Calculated properties

Calculations on Si-site In (site 2 of 5) in orthorhombic Ge6Si5C (Pmm2, No. 25) (1 in 20) with r²SCAN yield an electronic density of states near the Fermi level (within about 0.4 eV) of 0.091 states/eV per atom. With GGA-PBEsol, we obtain for trigonal AlIn2Si3C3N3 (P31m, No. 157) a bulk modulus B of 185 GPa. Calculations on spinel MgGa2O4 (Fd-3m, No. 227) with GW (G0W0@r2SCAN) yield a calculated bandgap energy of 5.72 eV. Calculations on CaLaAuZn (F-43m) with r²SCAN yield a lattice parameter a of 7.393 Å, a ρ_calc of 7.254 g cm⁻³, an average nearest-neighbour interatomic distance of 3.201 Å and a separation of the closest pair of atoms of 3.201 Å. Calculations on monoclinic Sn3Si4 (C2/m, No. 12) with vdW-DF-cx yield an electronic density of states near the Fermi level (within about 0.4 eV) of 0.056 states/eV per atom. With r2SCAN+D3(BJ), we obtain for a two-dimensional crystal of monoclinic ZrSn3S7Se (Pm, No. 6) (2 layers) an ionization potential (IP) of 6.48 eV. Calculations on Ni4In2SnBi5 (P-42m) with GGA-PBEsol yield an electronic density of states near the Fermi level (within about 0.4 eV) of 0.548 states/eV per atom, a highest phonon frequency at q = 0 for the cell used in the calculation of 145.7 cm^-1 and an enthalpy of mixing ΔH_mix from the P42/mcm end members Ni2InSn3 and Ni2InBi3 of 19.31 meV per atom. With LDA, we obtain for the hexagonal Li2Ba2SbBi (11-20) surface (P-6m2, No. 187) (12.3 Å film) a CBM depth below vacuum of 3.05 eV.